Simulation summary

Hf₃TaW₂N₆ [P6̄, no. 174] by GGA-PBE → near-Fermi-level density of states (DOS, window half-width ≈ 0.4 eV) 0.170 states/eV per atom, energy relative to the composition-weighted average of HfWN₂ and HfTaN₂ in their P3 forms -19.04 meV atom⁻¹
Al₂AsBi [P3m1, no. 156], (112̄0) slab, 4.2 Å thick by GGA-PBEsol → electron affinity (EA) 3.7 eV